Computed values

NaLiB4O7 (space group Fdd2) | r2SCAN (remark: signs depend on the cell's orientation) | r23 (electronic contribution): 0.06 pm/V | r51 (electronic contribution): 0.15 pm/V | r42 (electronic contribution): 0.06 pm/V | r33 (electronic contribution): -0.24 pm/V | r13 (electronic contribution): 0.14 pm/V
anti-K2NiF4-type Ca<sub>4</sub>Sb<sub>2</sub>O | r2SCAN with spin–orbit coupling | intrinsic σ/τ at 600 K: 0.00011 ×10¹⁸ per Ω m s | intrinsic σ/τ at 900 K: 0.0062 ×10¹⁸ per Ω m s
K2PdAs2 (space group Cmcm) | HSE06 with spin–orbit coupling | Seebeck coefficient S<sub>a</sub> of the undoped material at 900 K: -666 μV/K | Seebeck tensor component S<sub>bb</sub> at 900 K without doping: 135 μV/K | intrinsic Seebeck coefficient along the c axis at 900 K: 824 μV/K
Rh<sub>2</sub>BaP<sub>2</sub> (space group I4/mmm, no. 139) | r2SCAN | ħω_ph at 50% of cumulative ρ(77 K): 11 meV
Al<sub>2</sub>Sr<sub>3</sub>P<sub>4</sub> (space group C2/c, no. 15), positive charge carriers (holes) | HSE06 with spin–orbit coupling | thermopower at 600 K for a doping level of 1e+18 cm⁻³: 525 μV/K | thermopower at 600 K for a doping level of 1e+19 cm⁻³: 330 μV/K | thermopower at 600 K for a doping level of 1e+20 cm⁻³: 152 μV/K | thermopower at 600 K for a doping level of 1e+21 cm⁻³: 40 μV/K
ordered Hf<sub>0.875</sub>Zr<sub>0.125</sub>O<sub>2</sub> (space group P-1, no. 2), temp. 600 K | r2SCAN | median MFP of heat-carrying phonons: 23 nm | median phonon group velocity (heat-carrying modes): 3.1 km/s | median τ<sub>ph</sub> (heat carriers): 6.4 ps
Mo<sub>3</sub>Mg<sub>2</sub>O<sub>8</sub> (space group P6<sub>3</sub>mc, no. 186), electron carriers | r2SCAN+U with spin–orbit coupling (remark: The electrons are so heavy that they may hop rather than move in bands, which the calculation assumes) | thermopower at room temperature for a doping level of 1e+18 cm⁻³: -800 μV/K | thermopower at room temperature for a doping level of 1e+19 cm⁻³: -602 μV/K | thermopower at room temperature for a doping level of 1e+20 cm⁻³: -403 μV/K | thermopower at room temperature for a doping level of 1e+21 cm⁻³: -204 μV/K
K<sub>3</sub>B<sub>6</sub>O<sub>10</sub>Br (space group R3m, no. 160) | r2SCAN (remark: signs depend on the cell's orientation) | SHG coefficient d<sub>22</sub>: 1.11 pm/V | SHG coefficient d<sub>33</sub>: 0.48 pm/V | SHG coefficient d<sub>31</sub>: -0.02 pm/V
KNaMnO2 (space group Cccm) | r2SCAN+U | root-mean-square displacement of K along one axis at 298 K: 0.157 Å | root-mean-square displacement of Na along one axis at 298 K: 0.123 Å | root-mean-square displacement of Mn along one axis at 298 K: 0.090 Å | root-mean-square displacement of O along one axis at 298 K: 0.110 Å
ordered Mg<sub>0.5</sub>Zn<sub>0.5</sub>O (space group Pna2<sub>1</sub>, no. 33), positive charge carriers (holes) | HSE06 with spin–orbit coupling | (S²σ/τ)_max at room temperature: 17 ×10¹⁰ W/(m K² s) | (S²σ/τ)_max at T = 600 K: 34 ×10¹⁰ W/(m K² s) | (S²σ/τ)_max at T = 900 K: 42 ×10¹⁰ W/(m K² s)
Pa<sub>4</sub>MgO<sub>10</sub> (space group I4/m, no. 87) | r2SCAN | mean Mg on-site force constant: 38 N/m | mean Pa on-site force constant: 320 N/m | mean O on-site force constant: 134 N/m
CoRb<sub>2</sub>Se<sub>2</sub> (space group Ibam, no. 72), temp. 300 K | r2SCAN+rVV10 | median group velocity v<sub>g</sub> of the heat carriers in the direction of maximum thermal conductivity: 1.3 km/s | median relaxation time of heat-carrying phonons along the highest-κ direction: 5.9 ps